Calculated properties

| Compound | Case | Theory | Remark | Result |
|---|---|---|---|---|
| gas-phase dissociation PH2Et → PHEt + H | - | PBE0-D3(BJ)//ωB97X-D3(BJ) | not checked against measurements | bond dissociation energy at 0 K 3.31 eV |
| Sc-doped wurtzite GaN with Sc on 37.5% of cation sites | stress-free, one quasi-random Ga30Sc18N48 cell | r2SCAN+rVV10 | not checked against measurements | piezoelectric coupling coefficient k_t^2 11.7 % |